Compound  Space group  System  Theory  Result  experiment
GeSiCSn  R3m  (11-20) surface, 7.5 Å film  BLYP  electron affinity 3.93 eV  -
AlCNbTi  P-3m1  Zr_Nb, 12.5% Zr  r2SCAN  near-Fermi-level density of states (DOS, window half-width ≈ 0.4 eV) 0.329 states/eV per atom  -
GeO8SiSn2  P-1  -  MACE-MPA-0+D3(BJ) (machine-learned potential)  bulk modulus 211 GPa  -
PdPt3SiSn3Ti4  R3m  -  PET-OMAD-S (machine-learned potential)  bulk modulus 143 GPa  -
hcp Au(10-10) surface  P63/mmc  10.1 Å film  PBE  specific surface energy 0.68 J/m^2  Au (Fm-3m): mean surface energy 1.41 J/m² (at melting point, in vacuum, zero creep)
wurtzite MgSe(11-20) surface  -  8.4 Å film  r²SCAN+D3(BJ)  electron affinity 3.04 eV  -
BaO3Ti  C2221  neutral Ti_Ba (site 1 of 2), 30-atom cell  PBE  mean outward relaxation of the nearest neighbours around the defect -0.085 Å; max. displacement of host atoms 1.110 Å  -
GeSi(001) surface  C2/c  11.1 Å film, hydrogen-capped  PBEsol  excess energy per unit surface area vs. the bulk and free H2 molecules 0.426 J/m^2  -
Se4SnV  P2/m  -  PBE+D3(BJ)  E_f -0.45 eV/atom  -
La2O3  C2/m  N substituting for O (12-fold site), under -4.5% of biaxial strain in the (11-20) plane, 1 in 15  HSE06  theoretical occupied-unoccupied gap 2.112 eV; total spin magnetic moment of the cell 1 Bohr magnetons; maximum atom-resolved spin moment 0.754 Bohr magnetons  -
S3Sb2  R-3m  ultrathin sheet, 1 layer  PBE+D3  VBM depth below vacuum 6.02 eV  -
AlInO4Zn  R3m  neutral In_Al, 49-atom cell  PBEsol  theoretical widest DOS gap near the Fermi level EF 1.659 eV; theoretical occupied-unoccupied gap 1.659 eV  -